First-principles data

the study of a defect (r2SCAN, against HSE06's band edges, with one trapped carrier's self-interaction removed) predicts that F in an interstitial position in hafnon (HfO4Si) has a defect formation energy (DFE) with EF at the center of the band gap, under defect-favoring growth conditions of 2.39 eV and an interstitial incorporation energy of fluorine from its elemental phase, with the Fermi level at the centre of the band gap of -0.33 eV.
the study of a defect (r2SCAN, against HSE06's band edges) gives H in an interstitial position in Cu3PS2Se2 (Pmn2_1, No. 31) a defect formation energy (DFE) with EF at the center of the band gap, under defect-favoring growth conditions of 1.72 eV.
the study of a defect (r2SCAN+rVV10, against HSE06's band edges) predicts that H in an interstitial position in F6SSn4 (R3, No. 146) has a defect formation energy (DFE) with EF at the center of the band gap, under defect-favoring growth conditions of 1.41 eV.
the study of a defect (r2SCAN, against HSE06's band edges) gives H in an interstitial position in BCuSe2 (P2_1/c, No. 14) a defect formation energy (DFE) with EF at the center of the band gap, under defect-favoring growth conditions of 1.00 eV.
the study of a defect (r2SCAN+rVV10, against HSE06's band edges) predicts that H in an interstitial position in AgI2In (I4/mcm, No. 140) has a defect formation energy (DFE) with EF at the center of the band gap, under defect-favoring growth conditions of 1.97 eV and a formation energy of H_i⁺ at the VBM of 1.48 eV.
the study of a defect (r2SCAN+rVV10, against HSE06's band edges, with one trapped carrier's self-interaction removed) gives substitutional Ge on the As site in Al5As3S3 (Pmc2_1, No. 26) a defect formation energy (DFE) with EF at the center of the band gap, under defect-favoring growth conditions of 0.77 eV.
the study of a defect (r2SCAN, against HSE06's band edges) gives H in an interstitial position in Ca2Se3Sn (C2/m, No. 12) a defect formation energy (DFE) with EF at the center of the band gap, under defect-favoring growth conditions of 1.69 eV.
the study of a defect (r2SCAN, against HSE06's band edges) predicts that substitutional N on the O site in O4PY (P2_1/c, No. 14) has a defect formation energy (DFE) with EF at the center of the band gap, under defect-favoring growth conditions of 1.10 eV.
the study of a defect (r2SCAN, against HSE06's band edges) gives substitutional Zn on the Ga site in delafossite AgGaO2 (R-3m, No. 166) a defect formation energy (DFE) with EF at the center of the band gap, under defect-favoring growth conditions of 1.16 eV.
the study of a defect (r2SCAN, against HSE06's band edges, with one trapped carrier's self-interaction removed) predicts that substitutional P on the S site in Be2S2SeZn (Cmc2_1, No. 36) has a defect formation energy (DFE) with EF at the center of the band gap, under defect-favoring growth conditions of 0.23 eV.
the study of a defect (r2SCAN+rVV10, against HSE06's band edges, with one trapped carrier's self-interaction removed) gives Ge on As's site in ScAs2I9 (P1) a defect formation energy (DFE) with EF at the center of the band gap, under defect-favoring growth conditions of 0.00 eV.
the study of a defect (r2SCAN, against HSE06's band edges) gives substitutional P on the S site in AgLuS2 (P3m1, No. 156) a defect formation energy (DFE) with EF at the center of the band gap, under defect-favoring growth conditions of 1.58 eV.